Calculated properties

YScSb₂ [No. 59]; PET-MAD-S 1.6 (machine-learned potential) (remark: without LO-TO splitting); top optical phonon: 203 cm-1
Y₄CoPd(010) slab [No. 15], 13.1 Å slab; DFT-r2SCAN; density of states within about 0.2 eV of the Fermi level: 1.136 states/eV per atom
WAlN₂ [No. 156]; r²SCAN+D3(BJ); density of states within about 0.2 eV of the Fermi level: 0.232 states/eV per atom
Y₃Ni₂CuAl₃(101̄0) slab [No. 189], 18.1 Å slab; DFT (LDA); density of states within about 0.2 eV of the Fermi level: 0.734 states/eV per atom
Zr3PdAu2Zn3 [P-62m], (10-10) surface, 19.3 Å film; DFT-r2SCAN (remark: doubtful: it includes the strain energy of another functional's geometry); surface energy: 1.9 J/m2
GdPt2Si2 [P4/nmm], (100) surface, 4.2 Å film; BEEF-vdW; work function: 4.5 eV
stannite Cu₂CdGeTe₄, Sn substituting for Te, 1 of 16 replaced; N12 (remark: doubtful: it includes the strain energy of another functional's geometry); substitution energy: 1.3 eV
Ba₂MgSeO₆ [No. 225]; DFT (LDA); computed smallest direct gap: 1.035 eV
PbSnSe₂(112̄0) slab [No. 166], 8.5 Å slab; optB88-vdW; ionization energy: 4.6 eV
Ti₅As₂S [No. 55]; DFT-PBEsol; density of states within about 0.4 eV of the Fermi level: 0.763 states/eV per atom
TlMnAsI₆ [No. 149], neutral interstitial As, 27-atom supercell; GAM; net spin moment of the cell: 14 μB; largest spin moment on one atom: 4.465 μB
SrMgAuAg [R3m], (11-20) surface, 7.0 Å film; DFT-HSE06 (remark: doubtful); density of states within about 0.2 eV of the Fermi level: 0.384 states/eV per atom
CaNiGe(100) slab [No. 129], 10.3 Å slab; DFT-HSE06; computed band gap: 0.0 eV
tungsten(VI) dichloride dioxide [No. 9], two-dimensional structure, 3L; DFT (LDA); ionization energy: 8.1 eV
Mn6Co2Al7Ge [P4mm], far pair; r²SCAN+rVV10 (remark: doubtful: it includes the strain energy of another functional's geometry); interaction energy of the pair (negative for attraction): 0.064 eV
ScMn3Ni8 [P3m1], Co substituting for Ni (site 1 of 4), 1 in 24; DFT-r2SCAN; lattice constant a: 4.727 Å; lattice constant c: 7.674 Å; mean distance from the doped site to its 6 nearest neighbours: 2.331 Å; change in volume per atom: 0.038 %
IrGe₂ [No. 12], neutral Ge vacancy (site 3 of 3), Ge-rich environment, 36 atoms per supercell; DFT-r2SCAN; defect formation energy: 1.8 eV
HfVS₂Se₂ [No. 12], two-dimensional structure, 2L; rVV10; cleavage energy: 0.5 J/m2
W₇Mo₅(100) slab [No. 12], 6.7 Å slab; HSE12s; density of states within about 0.2 eV of the Fermi level: 0.637 states/eV per atom
Y25Sb5Se18Cl2 [P1], far pair; DFT-r2SCAN; shortest distance between the two Cl atoms: 7.102 Å
In6Se3S5 [R3m], N substituting for S (site 1 of 3), 1 in 10; DFT-PBEsol; substitution energy: 1.2 eV
Mg2Ni4C [I41/amd], (001) surface, 5.6 Å film; BLYP; density of states within about 0.2 eV of the Fermi level: 0.807 states/eV per atom
Si₃C [No. 187], P substituting for C, 1 of 8 replaced; DFT-r2SCAN; lattice constant a: 3.503 Å; lattice constant c: 11.88 Å; mean distance from the doped site to its nearest neighbour: 1.873 Å; change in volume per atom: 3.889 %
InS [Pnnm], Sb substituting for S, 1 in 16; r²SCAN+rVV10+SOC (remark: doubtful); substitution energy: 2.6 eV
La₂PdCuO₆, (112̄0)-oriented slab, roughly 8 Å in thickness, outermost O sites occupied by Se; MGGAC (remark: doubtful: a missing or small moment may come from starting with too little spin, or none); density of states within about 0.2 eV of the Fermi level: 0.251 states/eV per atom
Ni₄Cu₃Al(100) slab [No. 139], 7.2 Å slab; DFT-HSE06; work function: 4.6 eV
Mg₃TiTa₃N₈ [No. 166], neutral Ta vacancy, 30-atom supercell, referenced to the pure elements; DFT-PBEsol; defect formation energy: 8.8 eV
TiW₂NbO₈(010) slab [No. 35], 10.3 Å slab; DFT-r2SCAN; density of states within about 0.2 eV of the Fermi level: 0.408 states/eV per atom
Cr₅Ir [No. 123], Au substituting for Ir, 1 of 4 replaced; DFT-PBEsol; density of states within about 0.4 eV of the Fermi level: 1.039 states/eV per atom; spin polarisation near the Fermi level: 6.40 %; net spin moment of the cell: 3.911 μB; largest spin moment on one atom: 0.596 μB
Mg5Sb [Cmmm], Sn substituting for Mg (site 2 of 3), 1 in 30; DFT-r2SCAN; lattice constant a: 4.368 Å; lattice constant b: 14.08 Å; lattice constant c: 4.432 Å; mean distance from the doped site to its 12 nearest neighbours: 3.234 Å; change in volume per atom: 0.657 %
TiSiO4 [P63mc]; DFT (LDA) (remark: doubtful: it includes the strain energy of another functional's geometry); energy of formation: -3.2 eV/atom
Y₅Ag [No. 123]; DFT-PBEsol; volume: 28 Å³/atom